formula	symmetry	theory	remark	total magnetic moment per atom [μB per atom]	measured
LaRh3PtB	P6/mmm, #191	r2SCAN	-	0.00	-
NaMnCrF6	P321, #150	r²SCAN+U	the magnetic order is undecided	0.67	NaMnCrF6 (phase not stated): saturation moment per atom 0.67 μB (4.2 K)
CsLuCdTe3	Cmcm, #63	r2SCAN	-	0.00	-
beta-tungsten monoboride	-	r2SCAN	-	0.00	-
LaSiAs3	Pna21, #33	r2SCAN	-	0.00	-
PbSnS2	Pmc21, #26	r²SCAN+rVV10	-	0.00	-
SmBiS3	Pnma, #62	r2SCAN	4f moments left out	0.00	-
D023 Pd3In	-	r2SCAN	-	0.00	-
K2Sn2O3	I213	r2SCAN	-	0.00	-
CaAuAs	P63/mmc, #194	r²SCAN+rVV10	-	0.00	-
Pr2IrB10	Pbam, #55	r2SCAN	4f moments left out	0.00	-
ScHf4TaGe4	P4/m, #83	r2SCAN	-	0.07	-